First-principles data

(100)-oriented orthorhombic WRuO5 surface [Pmma], 5.8 Å thick film | rev-vdW-DF2 | work function 5.05 eV
ZnPtSr, slab model of the (10-10) surface, thickness: approx. 12 Å, indexing: ordered cell, substitution: Ba for outermost Sr | DFT (r2SCAN) | work function 1.83 eV
Ga4Ca3Si2, slab model of the (110) surface, ~8 Å thick, indexed on the ordered crystal's axes | vdW-DF-C09 | work function 3.79 eV
Heusler TiCo2Sn [Fm-3m], (110) surface, 6.4 Å film | DFT (PBEsol) | work function 4.42 eV
Ru3V, slab model of the (111) surface, ~9 Å thick, outermost Ru replaced by Zn | DFT-LDA | work function 4.67 eV
(10-10)-oriented trigonal Mo3W4Nb2 surface [P-3m1], 7.8 Å thick film | BLYP | work function 3.75 eV
(110)-oriented tetragonal InPd2Hf surface [P4/mmm], 9.5 Å thick film | BEEF-vdW | work function 4.36 eV
(0001)-oriented trigonal Al2YbGe2 surface [P-3m1], 13.5 Å thick film | DFT (PBEsol) | work function 4.20 eV
(010)-oriented monoclinic BaPt2GeBi surface [P21/m], 9.3 Å thick film | DFT (r2SCAN) | work function 3.47 eV
Hf3MoRu2, (110) film, about 11 Å thick, with Fe for the outermost Ru | DFT (PBEsol) | work function 4.29 eV
(001)-oriented orthorhombic NiRh2 surface [Pmmn], 15.5 Å thick film | r2SCAN+rVV10 | work function 4.74 eV
Zr2VTe6, neutral Te vacancy (next to 1 V and 2 Zr) in a sheet, 27-atom cell | HISS (remark: doubtful: this k-mesh is coarse for a metal) | work function 5.13 eV
(11-20)-oriented hexagonal niobium disilicide surface, 6.4 Å thick film | DFT (r2SCAN) | work function 4.21 eV; vs experiment: NbSi2 (P6222): work function = 4.19 eV (298 K)
TaPt5, (110) film, about 14 Å thick ({311} on the underlying cubic axes) | DFT (PBEsol) | work function 5.43 eV
(010)-oriented orthorhombic Zn6MnMg surface [Amm2], 8.3 Å thick film | BEEF-vdW | work function 4.06 eV
CuNiLa2O6, slab model of the (11-20) surface, ~11 Å thick, outermost O replaced by N | DFT (r2SCAN) (remark: doubtful) | work function 5.18 eV
(110)-oriented cubic OsTaSb surface [F-43m], 8.7 Å thick film | DFT (PBEsol) | work function 4.43 eV
(100)-oriented orthorhombic Al3Ta2 surface [Fdd2], 6.8 Å thick film | DFT (PBEsol) | work function 4.21 eV
(10-10)-oriented trigonal In2Sc3Mg surface [P-3m1], 12.9 Å thick film | HISS | work function 3.59 eV
Mo4Nb, slab model of the (010) surface, t_film ≈ 9 Å, surface ∥ parent {110}_cubic | DFT-LDA | work function 4.43 eV
(100)-oriented tetragonal Ru4TiGe3 surface [I4/mmm], 4.2 Å thick film | r2SCAN+SOC | work function 4.72 eV
(001)-oriented monoclinic Ag2Au3Pt2 surface [C2/m], 17.0 Å thick film | DFT (PBEsol) | work function 4.96 eV
AgCu5 [Cmmm], (010) surface, 5.5 Å film | BEEF-vdW (remark: doubtful) | work function 4.74 eV
(001)-oriented monoclinic Au2Ba8P surface [C2/m], 14.8 Å thick film | hybrid DFT (HSE06) | work function 2.47 eV